Simulation summary

Formula & Space group & Case & Theory & Work function [eV] \\
\hline
SrMg3Cu & P21/m & (001) surface, 13.7 Å film & HISS & 3.63 \\